Calculated properties

With r2SCAN meta-GGA, we obtain for a disordered solid solution of Lu0.375Gd0.625TaO4 (#13) a net spin moment of 0.00 μB/atom.

Calculations on AgAl3As2Te2 (#115) with r²SCAN+rVV10 yield a vibrational free energy (200 K) of 9 meV/atom.

With r²SCAN+rVV10, we obtain for Tl5AuBr8 (#82) a field gradient Vzz (Au) of 1.70 ×10²¹ V/m², a field gradient's asymmetry (Au) of 0.00, a quadrupole coupling size (Au) of 22.5 MHz and a highest NQR line (Au) of 11.3 MHz.

With r²SCAN + spin-orbit coupling, we obtain for electron carriers in trisodium hexachlororhodate (#163) (remark: The electrons are so heavy that they may hop rather than move in bands, which the calculation assumes) a highest power factor over relaxation time (300 K) of 9.2 ×10¹⁰ W/(m K² s) and a highest power factor over relaxation time (600 K) of 9.7 ×10¹⁰ W/(m K² s).

Calculations on the 197Au Mössbauer parameters of Cu2AuBr8 (#12) with r²SCAN+rVV10 yield a quadrupole splitting (Au) of -0.65 mm/s, a field gradient Vzz (Au) of -6.10 ×10²¹ V/m² and a field gradient's asymmetry (Au) of 0.02.

Calculations on CrNi5 (#38) with r2SCAN meta-GGA yield an electrons per atom (filled shells, Cr 3d) of 5.1, a band centre from the Fermi level (filled shells, Cr 3d) of -2.43 eV, an electrons per atom (filled shells, Ni 3d) of 8.8 and a band centre from the Fermi level (filled shells, Ni 3d) of -2.28 eV.

Calculations on CrNi2Rh (#123) with r2SCAN meta-GGA yield an energy above hull of 41 meV/atom.

With r²SCAN+rVV10, we obtain for C2/m CuAl(11-2) on P21/c Ba3P14(011) (remark: this method failed a lab check: work of separation) a work of separation of 0.71 J/m².

Calculations on Ti2CoNiPt2Zn2 (#115) with r²SCAN + spin-orbit coupling yield a magnetic anisotropy constant of -0.23 MJ/m³ and a magnetic anisotropy energy of -0.16 meV per magnetic atom.

With r²SCAN+rVV10 with HSE06 band edges, we obtain for Fm-3m PbS(110) on Pm-3m K3AuO(110) (remark: this method missed its lab check) a valence offset (film less substrate) of 0.17 eV and a conduction offset (film less substrate) of -0.94 eV.

With r2SCAN meta-GGA, we obtain for TiPd2Pt (Cmcm) a field gradient Vzz (Pt) of 14.2 ×10²¹ V/m² and a field gradient's asymmetry (Pt) of 0.04.

With r2SCAN meta-GGA, we obtain for Ti4NiIr (#123) a field gradient Vzz (Ir) of -8.03 ×10²¹ V/m² and a field gradient's asymmetry (Ir) of 0.00.

Calculations on La replacing Ba in tetragonal barium metatitanate (#99) (in the growth limit that most favours this defect) with r²SCAN with HSE06 band edges (remark: further charges may be stable; By its imaginary polar vibration the perfect crystal would distort at 0 K, and these numbers are for the undistorted form) yield a formation energy with Fermi level at valence band top (charge +1) of -3.17 eV and a formation energy with Fermi level at valence band top (charge 0) of 0.14 eV.

Calculations on Cu2HgSnSeS3 (Cm) with GW (G0W0@HSE06) yield a calculated band gap of 0.76 eV.

Calculations on the 197Au Mössbauer parameters of K2AuPO4 (#11) with r2SCAN meta-GGA yield a quadrupole splitting (Au) of 3.96 mm/s, a field gradient Vzz (Au) of 32.4 ×10²¹ V/m² and a field gradient's asymmetry (Au) of 0.99.

Experimentally, In on SiO2 has a work of adhesion of 0.208 J/m² (429 K, liquid metal, in ultrahigh vacuum, sessile drop). With r²SCAN+rVV10, we obtain for In(101) on top of α-cristobalite-structured SiO2(001) (remark: this method failed a lab check: a work of adhesion's change between two substrates) a work of separation of 0.17 J/m², a work of adhesion (at most twice the metal's surface energy) of 0.17 J/m² and a contact angle of 132 degrees.